orthorhombic Ga3BAs2Sb2 (space group Pmm2) by GGA-PBEsol → softest optical mode frequency at q = 0 (negative if unstable) 48.65 cm⁻¹